DFT results

At the r²SCAN level, Eu7H12Cl2 [P-6] shows an energy above the hull (EAH) of 0.0 meV atom⁻¹, a cohesive energy per atom of 3.19 eV/atom and a mass density of 6.14 g cm⁻³.
At the r²SCAN level, Ca2FeSn2 [C2/m] shows a bulk modulus B of 50 GPa.
At the r²SCAN level, Zr2NiGa8 [P4/mmm] shows an energy width ΔE of the hyperbolic window of 0.00 eV and an average interband ε₂ between 800 and 2500 nm of 51.
According to HSE06, EuCo2As2O8 [R-3] has a computed minimum direct energy gap of 2.16 eV.
At the r²SCAN level, ReNa2Rb3O6 [C2/m] shows a r2SCAN band gap without spin-orbit coupling of 2.65 eV.
According to r2SCAN+rVV10, BeI2O6 [C2/c] has an electric field gradient Vzz at Be of 0.106 ×10²¹ V/m², an EFG asymmetry (Be) of 0.99, a Be quadrupolar coupling magnitude of 0.136 MHz, a Be NQR frequency ν_NQR (highest line) of 0.078 MHz, an electric field gradient Vzz at I of -59.2 ×10²¹ V/m² and an EFG asymmetry (I) of 0.06.
At the r2SCAN+U+rVV10 level, C4H6Mn2O6 [P21/c] shows a per-atom electron population of the occupied Mn(3d) states of 5.2, a band center ε_3d − E_VBM of occupied Mn states of -2.27 eV, a per-atom electron population of the occupied H(1s) states of 0.5, a band center ε_1s − E_VBM of occupied H states of -5.97 eV, a per-atom electron population of the occupied C(2p) states of 2.3 and a band center ε_2p − E_VBM of occupied C states of -6.23 eV.
According to r2SCAN+U, BiCoFeO5 [Pbam] has an atomic volume of 11.1 Å³ per atom.
According to r²SCAN, Ni5V4 [I4/mmm] has a R at λ = 450 nm of 63 %, a R at λ = 550 nm of 65 %, a R at λ = 633 nm of 63 % and a R at λ = 650 nm of 63 %.
According to r²SCAN, Zr3Au2Zn [P4/mmm] has an average Bader volume per Zr atom of 15.6 Å3, an average Bader volume per Au atom of 25.4 Å3 and an average Bader volume per Zn atom of 19.5 Å3.
According to r²SCAN, Ru4NdP12 [Im-3] has an electric field gradient Vzz at Nd of 0.00 ×10²¹ V/m², an electric field gradient Vzz at Ru of 7.82 ×10²¹ V/m², an EFG asymmetry (Ru) of 0.00, a Ru quadrupolar coupling magnitude of 87.0 MHz, a Ru NQR frequency ν_NQR (highest line) of 26.1 MHz and an electric field gradient Vzz at P of -5.66 ×10²¹ V/m².
At the r2SCAN+rVV10 level, C14H10Ag2N2O9 [C2/c] shows an electron effective mass along b of 1.2 m_e and an electron effective mass in a direction tilted 2 degrees from the c axis of 6.7 m_e.